DFT results

- CoSi2(111) contact to monolayer HfS2: r2SCAN+rVV10 with HSE06 band edges (remark: this method failed a lab check: a barrier's change between two contacts, against spectra) electron barrier 0.367 eV, hole barrier 1.69 eV